DFT results

We ran transition-state theory on r2SCAN+rVV10 on Hf(NO3)4 adsorbed on a full inhibitor layer of acetic acid (bound by AcOH → C2H3O2* + ½ H2; 6.7 per nm²), less one molecule per cell, on bare Cu(111) (1.48 nm² cell) (remark: not checked against measurements; with estimated vibrations) and found that its activation energy for molecular desorption from the Arrhenius equation at 250 °C is 0.76 eV, its log10 of the prefactor of molecular desorption in s⁻¹ at 250 °C is 17.7, its log10(k_des/s⁻¹) for molecular desorption at 150 °C is 8.6, its log10(k_des/s⁻¹) for molecular desorption at 250 °C is 10.3 and its log10(k_des/s⁻¹) for molecular desorption at 350 °C is 11.5. We ran transition-state theory on rev-vdW-DF2//r2SCAN+rVV10 on bis(cyclopentadienyl)ruthenium adsorbed on Cu2O(100) with 5.6 bridging OH per nm² (a model of copper's native oxide) (1.43 nm² cell) (remark: not checked against measurements) and found that its activation energy for molecular desorption from the Arrhenius equation at 250 °C is 0.55 eV, its log10(k_des/s⁻¹) for molecular desorption at 150 °C is 9.7, its log10(k_des/s⁻¹) for molecular desorption at 250 °C is 11.0, its log10(k_des/s⁻¹) for molecular desorption at 350 °C is 11.8 and its log10(k_des/s⁻¹) for molecular desorption at 450 °C is 12.4. When bis(ethylbenzene)molybdenum adsorbed on a full inhibitor layer of butylphosphonic acid (bound by BuPO3H2 + OH* → PC4H10O3* + H2O; 3.4 per nm²), less one molecule per cell, on amorphous SiO2 with 4.1×10¹⁴ OH/cm² (1.45 nm² supercell) is calculated with transition-state theory on r2SCAN+rVV10 (remark: not checked against measurements; a better pose may have been missed; one patch of a glass that a learned potential made; the slab has a lower form; with estimated vibrations), the activation energy for molecular desorption from the Arrhenius equation at 250 °C is 0.76 eV, the log10 of the prefactor of molecular desorption in s⁻¹ at 250 °C is 18.4, the log10(k_des/s⁻¹) for molecular desorption at 150 °C is 9.4, the log10(k_des/s⁻¹) for molecular desorption at 250 °C is 11.1 and the log10(k_des/s⁻¹) for molecular desorption at 350 °C is 12.3. We ran transition-state theory on r2SCAN+rVV10 on HfCl4 adsorbed on a full inhibitor layer of pyrrole (bound by pyrrole + OH* → C4H4N* + H2O; 3.3 per nm²) on amorphous HfO2 with 6.7×10¹⁴ OH/cm² (1.19 nm² supercell) (remark: not checked against measurements; one patch of a glass that a learned potential made; with estimated vibrations) and found that its activation energy for molecular desorption from the Arrhenius equation at 250 °C is 0.92 eV, its log10 of the prefactor of molecular desorption in s⁻¹ at 250 °C is 18.2, its log10(k_des/s⁻¹) for molecular desorption at 150 °C is 7.2, its log10(k_des/s⁻¹) for molecular desorption at 250 °C is 9.3 and its log10(k_des/s⁻¹) for molecular desorption at 350 °C is 10.7. When Hf(NO3)4 adsorbed on a full inhibitor layer of (dimethylamino)trimethylsilane (bound by SiMe3(NMe2) → SiC5H14N* + ½ H2; 1.9 per nm²), less one molecule per cell, on bare Ru(0001) (1.57 nm² cell) is calculated with transition-state theory on rev-vdW-DF2//r2SCAN+rVV10 (remark: not checked against measurements; with estimated vibrations), the activation energy for molecular desorption from the Arrhenius equation at 250 °C is 2.11 eV, the log10(k_des/s⁻¹) for molecular desorption at 150 °C is -6.4, the log10(k_des/s⁻¹) for molecular desorption at 250 °C is -1.6 and the log10(k_des/s⁻¹) for molecular desorption at 350 °C is 1.7. We ran transition-state theory on ωB97M-V//r2SCAN+rVV10 on MoO2Cl2 adsorbed on a full inhibitor layer of 1,2-ethanedithiol (bound by ethanedithiol + NH2* → C2H5S2* + NH3; 3.4 per nm²), less one molecule per cell, on a-Si3N4 with 4.3 NH2/nm² and 4.3 NH/nm² (1.16 nm² supercell) (remark: not checked against measurements; one patch of a glass that a learned potential made; the reference layer relaxed to a lower form; the slab has a lower form; with estimated vibrations) and found that its activation energy for molecular desorption from the Arrhenius equation at 400 °C is 0.94 eV, its log10(k_des/s⁻¹) for molecular desorption at 250 °C is 9.7, its log10(k_des/s⁻¹) for molecular desorption at 400 °C is 11.8 and its log10(k_des/s⁻¹) for molecular desorption at 550 °C is 13.0. We ran transition-state theory on HSE06-D3(BJ)//r2SCAN+rVV10 on MoO2Cl2 adsorbed on a full inhibitor layer of bis(dimethylamino)dimethylsilane (bound by SiMe2(NMe2)2 + H* → SiC4H12N* + C2H7N; 1.8 per nm²) on amorphous Al2O3 with 7.2×10¹⁴ OH/cm² (1.11 nm² supercell) (remark: not checked against measurements; one patch of a glass that a learned potential made; the slab has a lower form; with estimated vibrations) and found that its activation energy for molecular desorption from the Arrhenius equation at 400 °C is 1.64 eV, its log10(k_des/s⁻¹) for molecular desorption at 250 °C is 1.9, its log10(k_des/s⁻¹) for molecular desorption at 400 °C is 5.5 and its log10(k_des/s⁻¹) for molecular desorption at 550 °C is 7.7. When tricarbonyl(trimethylenemethane)ruthenium adsorbed on bare NiSi(010), in the setting Pnma, whose b is the shortest axis (1.13 nm² cell) is calculated with transition-state theory on r2SCAN+rVV10 (remark: not checked against measurements; a lower, reacted state exists; the adsorbed molecule has a nearly broken bond; the slab has a lower form), the activation energy for molecular desorption from the Arrhenius equation at 250 °C is 1.94 eV, the log10 of the prefactor of molecular desorption in s⁻¹ at 250 °C is 19.5, the log10(k_des/s⁻¹) for molecular desorption at 150 °C is -3.7, the log10(k_des/s⁻¹) for molecular desorption at 250 °C is 0.7, the log10(k_des/s⁻¹) for molecular desorption at 350 °C is 3.7 and the log10(k_des/s⁻¹) for molecular desorption at 450 °C is 5.9. We ran transition-state theory on HSE06-D3(BJ)//r2SCAN+rVV10 on (dimethylamino)trimethylsilane adsorbed on amorphous MoO3 with 4.1 OH per nm² (a model of molybdenum's native oxide) (1.46 nm² cell) (remark: not checked against measurements; a lower, reacted state exists; an electron probably moves on adsorption; one patch of a glass that a learned potential made; the adsorbed molecule is an ion) and found that its activation energy for molecular desorption from the Arrhenius equation at 250 °C is 0.58 eV, its log10(k_des/s⁻¹) for molecular desorption at 150 °C is 10.6, its log10(k_des/s⁻¹) for molecular desorption at 250 °C is 12.0 and its log10(k_des/s⁻¹) for molecular desorption at 350 °C is 12.9. When MoO2Cl2 adsorbed on a full inhibitor layer of ethanol (bound by EtOH → C2H5O* + ½ H2; 5.4 per nm²) on bare cobalt(0001) (1.47 nm² supercell) is calculated with transition-state theory on r2SCAN+rVV10 (remark: not checked against measurements; it binds more strongly between the inhibitors; rates may be too high at low temperature; the adsorbed precursor is ionized, so this holds only at about one per cell; with estimated vibrations), the activation energy for molecular desorption from the Arrhenius equation at 400 °C is 0.68 eV, the log10 of the prefactor of molecular desorption in s⁻¹ at 400 °C is 16.4, the log10(k_des/s⁻¹) for molecular desorption at 250 °C is 9.9, the log10(k_des/s⁻¹) for molecular desorption at 400 °C is 11.4 and the log10(k_des/s⁻¹) for molecular desorption at 550 °C is 12.3. When tris(acetylacetonato)ruthenium adsorbed on amorphous TiO2 with 4.1×10¹⁴ OH/cm² (1.46 nm² supercell) is calculated with transition-state theory on optB88-vdW//r2SCAN+rVV10 (remark: not checked against measurements; a lower, reacted state exists; one patch of a glass that a learned potential made), the activation energy for molecular desorption from the Arrhenius equation at 250 °C is 1.58 eV, the log10(k_des/s⁻¹) for molecular desorption at 150 °C is 1.6, the log10(k_des/s⁻¹) for molecular desorption at 250 °C is 5.2, the log10(k_des/s⁻¹) for molecular desorption at 350 °C is 7.7 and the log10(k_des/s⁻¹) for molecular desorption at 450 °C is 9.4. We ran transition-state theory on rev-vdW-DF2//r2SCAN+rVV10 on dicarbonyl(methylcyclopentadienyl)(nitrosyl)molybdenum adsorbed on a full inhibitor layer of bis(dimethylamino)dimethylsilane (bound by SiMe2(NMe2)2 → SiC6H17N2* + ½ H2; 2.0 per nm²), less one molecule per cell, on bare molybdenum(110) (1.54 nm² supercell) (remark: not checked against measurements; the adsorbed molecule has taken so much charge that it has all but reacted; with estimated vibrations) and found that its activation energy for molecular desorption from the Arrhenius equation at 250 °C is 6.08 eV, its log10(k_des/s⁻¹) for molecular desorption at 150 °C is -51.1, its log10(k_des/s⁻¹) for molecular desorption at 250 °C is -37.2 and its log10(k_des/s⁻¹) for molecular desorption at 350 °C is -27.8.